Calculated properties

formula  system  method  remark  surface work function in the presence of the adsorbate [eV]
clean W(110)  reacted HfBr4 (split into Br2Hf (on W) and 2 × Br (on W)), adsorbed at an areal density of 0.88/nm²  r2SCAN on r2SCAN+rVV10 geometries  other products may be lower  4.15
clean Ir(111)  reacted trisilylamine (split into H3NSi3 (on Ir) and 6 × H (on Ir)), adsorbed at an areal density of 0.98/nm²  r2SCAN on r2SCAN+rVV10 geometries  other products may be lower  4.64
Mo(110)-(2×1) with 0.5 ML of O in threefold hollow sites  intact adsorbed tBuCOOH, adsorbed at an areal density of 0.89/nm²  r2SCAN on r2SCAN+rVV10 geometries  -  4.17
clean (100)-oriented TiN surface  reacted MeSO3H (split into CH3O2S (on Ti) and OH (on Ti)), adsorbed at an areal density of 0.86/nm²  r2SCAN on r2SCAN+rVV10 geometries  other products may be lower  3.12
bare NiSi(010), in the setting Pnma, whose b is the shortest axis  reacted PH3 (split into PH2 (on Si) and H (on Si)), coverage 0.89 per nm²  r2SCAN on r2SCAN+rVV10 geometries  the thin slab distorts; the surface is metastable, as it has a lower form; other products may be lower  4.36
Ru(0001), with a quarter layer of O in hcp hollows (2×2)  intact adsorbed HfCp(NMe2)3, coverage 0.99 per nm²  r2SCAN on r2SCAN+rVV10 geometries  -  3.74
clean (110)-oriented RuAl surface  intact adsorbed Ta(NMe2)5, adsorbed at an areal density of 1.00/nm²  r2SCAN on r2SCAN+rVV10 geometries  at best metastable, as a reacted form is lower  3.15
clean (110)-oriented NiAl surface  intact adsorbed H2O, adsorbed at an areal density of 1.08/nm²  r2SCAN on r2SCAN+rVV10 geometries  -  4.07
bare CoSi2(111), ending in a Si-Co-Si trilayer  intact adsorbed BuSH, coverage 0.91 per nm²  r2SCAN on r2SCAN+rVV10 geometries  -  4.37
bare Cu(111)  intact adsorbed MeNH2, coverage 1.14 per nm²  r2SCAN on r2SCAN+rVV10 geometries  -  3.78
clean (100) facet of the cubic polymorph of TaN (distorted structure)  reacted N2O (split into N2 (on Ta) and O (on Ta)), adsorbed at an areal density of 0.65/nm²  r2SCAN on r2SCAN+rVV10 geometries  the thin slab distorts; the surface is metastable, as it has a lower form; other products may be lower  3.79
clean Rh(111)  reacted HCOOH (split into CHO2 (on Rh) and H (on Rh)), adsorbed at an areal density of 1.01/nm²  r2SCAN on r2SCAN+rVV10 geometries  other products may be lower  5.23
clean Co(0001)  reacted MeSH (split into CH3S (on Co) and H (on Co)), adsorbed at an areal density of 1.19/nm²  r2SCAN on r2SCAN+rVV10 geometries  other products may be lower  3.36